Calculated properties

With r2SCAN+rVV10, we obtain for MoO2Cl2 adsorbed on a full inhibitor layer of dichlorodimethylsilane (bound by SiMe2Cl2 + H* → SiC2H6Cl* + HCl; 3.6 per nm²) on OH-terminated amorphous Al2O3 (7.2 OH nm⁻²) (simulation cell cross-section 1.11 nm²) (remark: one patch of a glass that a learned potential made; the slab has a lower form) a nearest-neighbour distance from the molecule's Mo to inhibitor Cl of 3.41 Å, a precursor Mo height relative to the top of the undisturbed layer (highest heavy atom) of 2.1 Å and a total Bader charge of the adsorbed molecule of -0.02 e.